| compound | system | functional | remark | A_iso(27Al) of the atom with the highest spin population, q = -1 [MHz] |
|---|---|---|---|---|
| O vacancy near the amorphous Al2O3/amorphous SiO2 interface | within a-Al2O3, 2.6 Å beyond interface 1, first shell of 3 Al | HSE | one site in one model; this method missed its lab check | 1065.1 |